Calculated properties

Compound	Space group	Case	Functional	Remark	ΔEf [eV]
Al8P3As5	No. 160	neutral vacancy on the Al sublattice (V_Al) (site 8 of 8), 48-atom supercell, referenced to the pure elements	PBE+D3(BJ)	doubtful: it includes the strain energy of another functional's geometry	3.9